Simulation summary

When an N atom (in C6H17N3Sn; bonded to 2 C and Sn; accepting an H bond from O; one of 3 alike) of the adsorbed product of the step O-Sn(NMe2)3* + H → O-Sn(NMe2)2(NMeCH2)* + H2 (earlier: Sn(NMe2)4 binds at O-H and loses NMe2 as HNMe2) on α-cristobalite SiO2(101) slab with single (Q3) silanols at a coverage of 4.9 nm⁻² (adsorbed at a surface density of 0.61 × 10¹⁴ per cm²) is calculated with r2SCAN ΔSCF on r2SCAN+rVV10 geometries (remark: its lab check passed, but had no case like this; the product may have lower forms; less sure, as electrons probably drifted into a level that the hole pulls down), the core-level N 1s binding energy (from the vacuum level of the adsorbate-free surface, calibrated to one measured line) is 404.36 eV.

When a surface N atom (bonded to 2 H and Al, and to Mo of the adsorbate; 0.1 Å above the adsorbate-free surface's top heavy atom) beside the adsorbed product of the step N-H* + MoO2Cl2 → N-MoO2Cl* + HCl on AlN(10-10) fully covered with Al-NH2 and N-H groups (one NH2 per top Al, one H per top N) (adsorbed at a surface density of 1.08 × 10¹⁴ per cm²) is calculated with r2SCAN ΔSCF on r2SCAN+rVV10 geometries (remark: its lab check passed, but had no case like this; the product may have lower forms), the core-level N 1s binding energy (from the vacuum level of the adsorbate-free surface, calibrated to one measured line) is 402.74 eV, the core-level N 1s binding-energy shift (relative to the substrate's own line) is 1.88 eV, the initial-state part of the N 1s shift (relative to the substrate's own line) is 1.04 eV and the final-state (screening) part of the N 1s shift (relative to the substrate's own line) is 0.84 eV.

When an N atom (in F4H3MoN2; bonded to 2 H and N; donating an H bond to F) of the adsorbed product of the step N-MoF5* + N2H4 → N-MoF4(NHNH2)* + HF (earlier: MoF6 binds at N-H and loses F as HF) on NH2/NH-terminated β-Si3N4(0001) with 6.0 NH2 nm⁻² and 6.0 NH nm⁻² (adsorbed at a surface density of 0.67 × 10¹⁴ per cm²) is calculated with PBEsol ΔSCF on r2SCAN+rVV10 geometries (remark: its lab check passed, but had no case like this; the product may have lower forms), the core-level N 1s binding energy (from the vacuum level of the adsorbate-free surface, calibrated to one measured line) is 403.63 eV and the core-level N 1s binding-energy shift (relative to the substrate's own line) is 3.08 eV.

We ran RPBE ΔSCF on r2SCAN+rVV10 geometries on an N atom (bonded to 2 N, and to 2 Ru of the surface) of intact adsorbed benzotriazole on Ru(0001)-p(2×2)-O (θ = 1/4, hcp sites) (adsorbed at a surface density of 0.99 × 10¹⁴ per cm²) (remark: its lab check passed, but had no case like this) and found that its core-level N 1s binding energy (from the Fermi level, calibrated to one measured line) is 400.42 eV.

We ran PBEsol ΔSCF on r2SCAN+rVV10 geometries on an N atom (bonded to 2 C and Zr) of intact adsorbed Zr(NEtMe)4 on clean α-Al2O3(0001) slab (adsorbed at a surface density of 0.73 × 10¹⁴ per cm²) (remark: its lab check passed, but had no case like this) and found that its core-level N 1s binding energy (from the vacuum level of the adsorbate-free surface, calibrated to one measured line) is 402.89 eV.

When a surface N atom (bonded to 2 H and Si, and to Mo of the adsorbate; 0.1 Å below the adsorbate-free surface's top heavy atom; N-Si 1.80 Å, N-adsorbate Mo 2.35 Å) beside intact adsorbed MoO2Cl2 on Si(100)-(2×1) with every dimer capped by one NH2 and one H, the NH2 groups aligned on one side of the row (adsorbed at a surface density of 0.85 × 10¹⁴ per cm²) is calculated with HSE06 ΔSCF on r2SCAN+rVV10 geometries (remark: its lab check passed, but had no case like this; at best metastable, as a reacted form is lower), the core-level N 1s binding energy (from the vacuum level of the adsorbate-free surface, calibrated to one measured line) is 403.20 eV.

We ran r2SCAN ΔSCF on r2SCAN+rVV10 geometries on an N atom (in C4H12HfN2; bonded to 2 C and Hf, and to Hf of the surface) of the adsorbed product of the step O-H* + O-Hf(NMe2)3* → (O)2Hf(NMe2)2* + HNMe2 (earlier: Hf(NMe2)4 binds at O-H and loses NMe2 as HNMe2) on surface-hydroxylated m-HfO2(-111) (2.3 OH_t and 2.3 OH_br per nm²) (adsorbed at a surface density of 0.76 × 10¹⁴ per cm²) (remark: its lab check passed, but had no case like this; the product may have lower forms) and found that its core-level N 1s binding energy (from the vacuum level of the adsorbate-free surface, calibrated to one measured line) is 403.06 eV.

We ran RPBE ΔSCF on r2SCAN+rVV10 geometries on an N atom (in C2H8NSi; bonded to 2 C and Si, and to Mo of the surface) of reacted SiH3(NMe2) (split into C2H8NSi (on Mo and O) and H (on Mo)) on Mo(110), with half a layer of O in threefold hollows (2×1) (coverage 0.89 per nm²) (remark: its lab check passed, but had no case like this; other products may be lower) and found that its core-level N 1s binding energy (from the Fermi level, calibrated to one measured line) is 399.28 eV.

We ran PBEsol ΔSCF on r2SCAN+rVV10 geometries on an N atom (in N2; bonded to N) of reacted N2O (split into N2 (on Rh) and O (on Rh)) on bare Rh(111) slab (adsorbed at a surface density of 1.01 × 10¹⁴ per cm²) (remark: other products may be lower) and found that its core-level N 1s binding energy (from the Fermi level, calibrated to one measured line) is 398.93 eV.

We ran r2SCAN ΔSCF on r2SCAN+rVV10 geometries on a surface N atom (bonded to 5 Ti, and to Si of the adsorbate; level with the adsorbate-free surface's top heavy atom) beside intact adsorbed SiH3(NiPr2) on bare TiN(100) (coverage 0.86 per nm²) (remark: its lab check passed, but had no case like this) and found that its core-level N 1s binding energy (from the Fermi level, calibrated to one measured line) is 397.44 eV, its core-level N 1s binding-energy shift (relative to the substrate's own line) is 0.23 eV, its initial-state part of the N 1s shift (relative to the substrate's own line) is -0.05 eV and its final-state (screening) part of the N 1s shift (relative to the substrate's own line) is 0.28 eV.

When an N atom (bonded to 6 Ti at 2.09 to 2.13 Å; 4.3 Å into the electrode from the electrode's outer plane) in a stack of TiN(001)–amorphous Ta2O5–TiN(001) junction with O added at an areal density of 5.2 nm⁻² is calculated with LAK ΔSCF on r2SCAN geometries (remark: atoms' shifts narrowly missed their lab check; one small model of the interface), the core-level N 1s binding energy (from the Fermi level, calibrated to one measured line) is 397.21 eV and the core-level N 1s binding-energy shift (relative to the mean line inside the electrode) is 0.00 eV.